First-principles data

With vdW-DF3-opt2, we obtain for AlCu12Ge3 in No. 229 (remark: doubtful: it includes the strain energy of another functional's geometry) an energy relative to the composition-weighted average of Cu3Ge and Cu3Al in their Pm-3m forms of 3.166 meV/atom.